DFT results

With r²SCAN, we obtain for an O vacancy near the interface of monoclinic HfO2(001) on amorphous SiO2 (5.9 Å into the monoclinic HfO2 from interface 1, total charge 0, reaction: among the atoms of the O vacancy + H2, a step that breaks Hf-H, Hf-H and Hf-H and forms Hf-H and Hf-H) (remark: one path at one site in one model; a more direct path may be much lower; not checked against measurements) an apparent activation energy relative to the separated neutral site and gas-phase H<sub>2</sub> of -0.74 eV.
With r2SCAN+SOC, we obtain for L12 Pt<sub>3</sub>Zn [Pm-3m] (r2SCAN-optimized geometry) a G/A (ballistic) across (001) of 0.994 ×10¹⁵ S/m², a G/A (ballistic) across (110) of 1.01 ×10¹⁵ S/m² and a G/A (ballistic) across (111) of 1.03 ×10¹⁵ S/m².
With HSE06-D3(BJ)//r2SCAN+rVV10, we obtain for the etch step (*Si)GeCl3 + H2O(g) → *SiH + GeCl3(OH)(g) (H2O breaking the last Ge-Si back bond) on Si(111), with one H on each top Si atom (1.15 nm² cell) (remark: its k-points omit Γ, so the gap may be too wide) a lowest unoccupied energy level of the slab relative to vacuum after the reaction step and removal of any gaseous product of -3.42 eV.
Calculations on the gas-phase ion-pair formation e⁻ + SiMe2(OMe) → SiMe(OMe)⁺ + CH3⁻ + e⁻ with r2SCAN-D4//ωB97X-D3(BJ) (remark: not checked against measurements) yield a thermodynamic threshold (T = 0 K) of 10.08 eV.